DFT results

La2Y [R-3m, no. 166] by r2SCAN -> calculated band gap 0.00 eV